Simulation summary

NbSi (Cmcm), (111) slab by r2SCAN meta-GGA -> γ_surf 1.40 J/m^2
Ni2FeSbO6 (R3) by r2SCAN meta-GGA -> spin-spiral energy gain over the lowest collinear state 0.0 meV per magnetic atom, twist rate of the spin spiral 0 ° per nm, angular deviation δθ from collinearity for the nearest twisted spin pair in the magnetic spiral 0.00 degrees, fraction of the spin-twist energy cost canceled by competing exchange interactions 5 %
W4Pd2C3 (P63/mmc) by r2SCAN meta-GGA -> cell volume per atom 12.1 Å³ per atom
beta-GaAlO3, (100) slab by the study of adsorption in HSE06+D4 (starting from r2SCAN's structures) -> HSE06-D4 adsorption energy of OH 2.14 eV